Cu3Au-type Ir3Nb
functional: HISS
electronic density of states near the Fermi level (within about 0.2 eV): 0.205 states/eV per atom
Fermi-surface average of vF: 8.669 10⁵ m/s

rhombohedral B2Al3P3Sb2 [R3m]
functional: r2SCAN+rVV10+SOC
electronic density of states near the Fermi level (within about 0.2 eV): 0.111 states/eV per atom

CdSnSTe [Pmm2], on the lattice of CdHgSTe
functional: TPSS
electronic density of states near the Fermi level (within about 0.2 eV): 0.106 states/eV per atom

hexagonal CuNi [P-6m2]
functional: AM05
electronic density of states near the Fermi level (within about 0.2 eV): 0.880 states/eV per atom
Fermi-surface average of vF: 3.321 10⁵ m/s